DFT results

With DD-r2SCAN, we obtain for N at an interstitial site (N_i) in m-hafnia (net spin 1 μB at charge -2 and 0 μB at charge -3) (remark: one charge is never the lowest (negative U); the same atoms are lower as another defect; the host also self-traps holes; such values missed their lab check) a classical (Franck-Condon) emission energy for radiative hole capture at charge -3 of 1.71 eV and a vertical photoionisation energy for hole release from charge state -2 of 5.48 eV.